Simulation summary

| Compound | Symmetry | Method | Result |
|---|---|---|---|
| CaCuGa | Imm2, orthorhombic | r2SCAN | Ca 3d projected DOS at the Fermi level (states/eV per Ca atom) 0.32; Cu 3d projected DOS at the Fermi level (states/eV per Cu atom) 0.091; Ga 4s projected DOS at the Fermi level (states/eV per Ga atom) 0.039; Ga 4p projected DOS at the Fermi level (states/eV per Ga atom) 0.62 |
| YScGa3 | Cmcm, orthorhombic | r2SCAN | Y 4d projected DOS at the Fermi level (states/eV per Y atom) 0.58; Sc 3d projected DOS at the Fermi level (states/eV per Sc atom) 1.05; Ga 4s projected DOS at the Fermi level (states/eV per Ga atom) 0.014; Ga 4p projected DOS at the Fermi level (states/eV per Ga atom) 0.16 |
| Ti4Nb3Sn | P4/mmm, tetragonal | r2SCAN | Ti 3d projected DOS at the Fermi level (states/eV per Ti atom) 0.75; Nb 4d projected DOS at the Fermi level (states/eV per Nb atom) 0.68; Sn 5s projected DOS at the Fermi level (states/eV per Sn atom) 0.020; Sn 5p projected DOS at the Fermi level (states/eV per Sn atom) 0.19 |
| ZrFe4Ge6 | I-42m, tetragonal | r2SCAN | Zr 4d projected DOS at the Fermi level (states/eV per Zr atom) 0.064; Fe 3d projected DOS at the Fermi level (states/eV per Fe atom) 0.12; Ge 4s projected DOS at the Fermi level (states/eV per Ge atom) 0.001; Ge 4p projected DOS at the Fermi level (states/eV per Ge atom) 0.017 |
| ordered BaZn2Ga1.5Al0.5 | P-4m2, tetragonal | r2SCAN | Ba 5d projected DOS at the Fermi level (states/eV per Ba atom) 0.61; Zn 3d projected DOS at the Fermi level (states/eV per Zn atom) 0.014; Ga 4s projected DOS at the Fermi level (states/eV per Ga atom) 0.041; Ga 4p projected DOS at the Fermi level (states/eV per Ga atom) 0.59; Al 3p projected DOS at the Fermi level (states/eV per Al atom) 0.45 |
| Fe2CrAl | P4/mmm, tetragonal | r2SCAN | Fe 3d projected DOS at the Fermi level (states/eV per Fe atom) 0.80; Cr 3d projected DOS at the Fermi level (states/eV per Cr atom) 1.05; Al 3p projected DOS at the Fermi level (states/eV per Al atom) 0.18 |
| La2NiIr3Sn4 | P-4m2 | r2SCAN | La 5d projected DOS at the Fermi level (states/eV per La atom) 0.69; La 4f projected DOS at the Fermi level (states/eV per La atom) 0.080; Ni 3d projected DOS at the Fermi level (states/eV per Ni atom) 0.64; Ir 5d projected DOS at the Fermi level (states/eV per Ir atom) 0.55; Sn 5s projected DOS at the Fermi level (states/eV per Sn atom) 0.040; Sn 5p projected DOS at the Fermi level (states/eV per Sn atom) 0.37 |
| YCu | Pm-3m, cubic | r2SCAN | Y 4d projected DOS at the Fermi level (states/eV per Y atom) 0.70; Cu 3d projected DOS at the Fermi level (states/eV per Cu atom) 0.090 |
| Au7In2SnBi2 | C2/m, monoclinic | r2SCAN | Bi 6p projected DOS at the Fermi level (states/eV per Bi atom) 0.51 |
| TiCrSi | P-62m, hexagonal | r2SCAN | Ti 3d projected DOS at the Fermi level (states/eV per Ti atom) 0.32; Cr 3d projected DOS at the Fermi level (states/eV per Cr atom) 0.56; Si 3p projected DOS at the Fermi level (states/eV per Si atom) 0.051 |
| Ti2IrGa | F-43m, cubic | r2SCAN | Ti 3d projected DOS at the Fermi level (states/eV per Ti atom) 0.70; Ir 5d projected DOS at the Fermi level (states/eV per Ir atom) 0.31; Ga 4s projected DOS at the Fermi level (states/eV per Ga atom) 0.005; Ga 4p projected DOS at the Fermi level (states/eV per Ga atom) 0.049 |
| Sr2Ga3Al4Ge | P-4m2 | r2SCAN | Sr 4d projected DOS at the Fermi level (states/eV per Sr atom) 0.14; Ga 4s projected DOS at the Fermi level (states/eV per Ga atom) 0.035; Ga 4p projected DOS at the Fermi level (states/eV per Ga atom) 0.21; Al 3p projected DOS at the Fermi level (states/eV per Al atom) 0.12; Ge 4s projected DOS at the Fermi level (states/eV per Ge atom) 0.073; Ge 4p projected DOS at the Fermi level (states/eV per Ge atom) 0.20 |
| NiAsTe4 | P2/m, monoclinic | r2SCAN+rVV10 | Ni 3d projected DOS at the Fermi level (states/eV per Ni atom) 0.43; As 4s projected DOS at the Fermi level (states/eV per As atom) 0.15; As 4p projected DOS at the Fermi level (states/eV per As atom) 0.097; Te 5s projected DOS at the Fermi level (states/eV per Te atom) 0.015; Te 5p projected DOS at the Fermi level (states/eV per Te atom) 0.66 |
| Ti2NbCu | P4/mmm, tetragonal | r2SCAN | Ti 3d projected DOS at the Fermi level (states/eV per Ti atom) 1.24; Nb 4d projected DOS at the Fermi level (states/eV per Nb atom) 0.88; Cu 3d projected DOS at the Fermi level (states/eV per Cu atom) 0.18 |
| BaAg3Ga2 | C2/m, monoclinic | r2SCAN | Ba 5d projected DOS at the Fermi level (states/eV per Ba atom) 0.67; Ag 4d projected DOS at the Fermi level (states/eV per Ag atom) 0.070; Ga 4s projected DOS at the Fermi level (states/eV per Ga atom) 0.047; Ga 4p projected DOS at the Fermi level (states/eV per Ga atom) 0.80 |
| Nb2VTe4Se2 | P3m1 | r2SCAN+rVV10 | Nb 4d projected DOS at the Fermi level (states/eV per Nb atom) 0.68; V 3d projected DOS at the Fermi level (states/eV per V atom) 0.82; Te 5s projected DOS at the Fermi level (states/eV per Te atom) 0.007; Te 5p projected DOS at the Fermi level (states/eV per Te atom) 0.18; Se 4p projected DOS at the Fermi level (states/eV per Se atom) 0.16 |
| YCu2Ge | Cmcm, orthorhombic | r2SCAN | Y 4d projected DOS at the Fermi level (states/eV per Y atom) 0.66; Cu 3d projected DOS at the Fermi level (states/eV per Cu atom) 0.17; Ge 4s projected DOS at the Fermi level (states/eV per Ge atom) 0.024; Ge 4p projected DOS at the Fermi level (states/eV per Ge atom) 0.55 |
| TiCo2Zn | P4/mmm, tetragonal | r2SCAN | Ti 3d projected DOS at the Fermi level (states/eV per Ti atom) 0.21; Co 3d projected DOS at the Fermi level (states/eV per Co atom) 0.25; Zn 3d projected DOS at the Fermi level (states/eV per Zn atom) 0.014 |
| Y3Bi2Te | P-3m1, trigonal | r2SCAN+rVV10 | Y 4d projected DOS at the Fermi level (states/eV per Y atom) 0.49; Bi 6s projected DOS at the Fermi level (states/eV per Bi atom) 0.003; Bi 6p projected DOS at the Fermi level (states/eV per Bi atom) 0.082; Te 5s projected DOS at the Fermi level (states/eV per Te atom) 0.005; Te 5p projected DOS at the Fermi level (states/eV per Te atom) 0.055 |
| Ca2NiAtO6 | P21/c, monoclinic | r2SCAN+U | Ca 3d projected DOS at the Fermi level (states/eV per Ca atom) 0.003; Ni 3d projected DOS at the Fermi level (states/eV per Ni atom) 0.035; At 6p projected DOS at the Fermi level (states/eV per At atom) 0.00; O 2p projected DOS at the Fermi level (states/eV per O atom) 0.062 |
| K3NaHg2F9 | P-3m1, trigonal | r2SCAN | Hg 5d projected DOS at the Fermi level (states/eV per Hg atom) 0.42; F 2p projected DOS at the Fermi level (states/eV per F atom) 0.17 |
| Y4RhIr3 | P4/mmm | r2SCAN | Y 4d projected DOS at the Fermi level (states/eV per Y atom) 0.14; Rh 4d projected DOS at the Fermi level (states/eV per Rh atom) 0.40; Ir 5d projected DOS at the Fermi level (states/eV per Ir atom) 0.33 |
| Pd4Pt5Sn4 | I4/m, tetragonal | r2SCAN | Pd 4d projected DOS at the Fermi level (states/eV per Pd atom) 0.31; Pt 5d projected DOS at the Fermi level (states/eV per Pt atom) 0.32; Sn 5s projected DOS at the Fermi level (states/eV per Sn atom) 0.085; Sn 5p projected DOS at the Fermi level (states/eV per Sn atom) 0.32 |
| ZrFeP | Pnma | r2SCAN | Zr 4d projected DOS at the Fermi level (states/eV per Zr atom) 0.45; Fe 3d projected DOS at the Fermi level (states/eV per Fe atom) 0.62; P 3p projected DOS at the Fermi level (states/eV per P atom) 0.076 |